First-principles data

## Mg3Ga2Si3N8 [P-4], substitutional Sn impurity at the Ga site (SnGa) (site 1 of 2), sublattice concentration 1/4
DFT (PBEsol) results
substitution energy: 2.9 eV

## Co7Cu [Fm-3m], substitutional Zn impurity at the Cu site (ZnCu), sublattice concentration 1/4
DFT (PBEsol) results
substitution energy: -0.2 eV

## YTaGe [P4/nmm], substitutional In impurity at the Ge site (InGe), sublattice concentration 1/8
DFT (PBEsol) results
substitution energy: 1.7 eV

## HPb2PF10 [P-1], substitutional Sb impurity at the Pb site (SbPb), sublattice concentration 1/4
hybrid DFT (HSE06) results
remark: doubtful: it includes the strain energy of another functional's geometry
substitution energy: 2.8 eV

## BaMg6Zn4 [P-6m2], substitutional Sn impurity at the Zn site (SnZn) (8-fold site), sublattice concentration 1/12
DFT (PBEsol) results
substitution energy: -0.6 eV

## La3Ag4Sn2Ge2 [C2/m], substitutional Al impurity at the Sn site (AlSn), sublattice concentration 1/6
rev-vdW-DF2 results
remark: doubtful: it includes the strain energy of another functional's geometry
substitution energy: 0.3 eV

## Y2Ni4GeSb3 [P-4m2], substitutional As impurity at the Sb site (AsSb) (4-fold site), sublattice concentration 1/12
PET-MAD-S 1.6 (machine-learned potential) results
substitution energy: -0.7 eV

## Pt5Sn2 [P4/mmm], Ni substituting for Pt (12-fold site), 1 in 20
DFT (r2SCAN) results
substitution energy: 0.1 eV

## HfVS4 [P-3m1], substitutional Lu impurity at the Hf site (Lu_Hf), sublattice concentration 1/6
r2SCAN+D3(BJ) results
remark: doubtful
substitution energy: 0.8 eV

## Sc5ZrAu4 [P4/mmm], Ag substituting for Au (site 2 of 2), 1 in 16
rev-vdW-DF2 results
remark: doubtful: it includes the strain energy of another functional's geometry
substitution energy: 1.1 eV

## Ti3AlN2 [P63/mmc], substitutional Bi impurity at the Ti site (BiTi) (6-fold site), sublattice concentration 1/24
TM results
remark: doubtful: it includes the strain energy of another functional's geometry
substitution energy: 9.5 eV

## hexagonal TiB2, substitutional Bi impurity at the Ti site (BiTi), sublattice concentration 1/8
DFT (r2SCAN) results
substitution energy: 10.5 eV

## Cu2In2Sb [C2/m], substitutional Pt impurity at the Cu site (PtCu), sublattice concentration 1/12
TM results
remark: doubtful: it includes the strain energy of another functional's geometry
substitution energy: -0.9 eV

## K2CdAsH [P21/m], In substituting for Cd, 1 in 8
hybrid DFT (HSE06) results
remark: doubtful: it includes the strain energy of another functional's geometry
substitution energy: 1.0 eV

## D0c Pt3Al, substitutional Si impurity at the Al site (SiAl), sublattice concentration 1/8
DFT-LDA results
remark: doubtful: it includes the strain energy of another functional's geometry
substitution energy: 0.8 eV

## RuAsSe [P21], substitutional C impurity at the As site (CAs) (site 1 of 2), sublattice concentration 1/12
DFT (PBEsol) results
remark: doubtful
substitution energy: 3.8 eV

## Pt6CuSb [P4/mmm], Rh substituting for Pt (next to 4 Cu and 8 Pt), 1 in 24
hybrid DFT (HSE06) results
remark: doubtful: it includes the strain energy of another functional's geometry
substitution energy: 0.2 eV

## In3Ga3SSe5, substitutional Zn impurity at the Ga site (ZnGa) (next to 1 In, 2 S and 1 Se) in a sheet, sublattice concentration 1/9
DFT (PBEsol) results
substitution energy: 0.8 eV

## Y4ScAs5 [I4/m], Hf substituting for Sc, 1 in 4
DFT-LDA results
remark: doubtful: it includes the strain energy of another functional's geometry
substitution energy: 0.5 eV

## Ta3RhCo8 [P2/m], substitutional Sc impurity at the Ta site (ScTa) (next to 12 Co), sublattice concentration 1/6
DFT (r2SCAN) results
substitution energy: 0.7 eV

## Y5Sb3 [P63/mcm], substitutional Lu impurity at the Y site (LuY) (15-fold site), sublattice concentration 1/20
hybrid DFT (HSE06) results
substitution energy: 0.3 eV

## PdNb2S6 [C2/m], Br substituting for S (site 2 of 3), 1 in 18
mBEEF results
remark: doubtful: it includes the strain energy of another functional's geometry
substitution energy: 0.2 eV

## SiO2 [P21/c], substitutional B impurity at the Si site (BSi) (site 3 of 4), sublattice concentration 1/16
rev-vdW-DF2 results
remark: doubtful: it includes the strain energy of another functional's geometry
substitution energy: 4.1 eV

## NbW3Mo2 [P4/mmm], substitutional Mn impurity at the W site (MnW) (next to 8 W), sublattice concentration 1/12
PET-OMat-S (machine-learned potential) results
substitution energy: 0.6 eV